First-principles data

Calculations on MoAl5 [P6322] with PBE yield a crystal density of 4.13 g/cm³, an energy relative to the most stable decomposition products of -10 meV/atom, a cohesive energy per atom of 4.15 eV atom⁻¹ and an electronic DOS g(E_F) of 0.17 per eV per atom. Experimentally, MoAl5 (phase not stated) has a density of 3.981 g/cm³ (X-ray).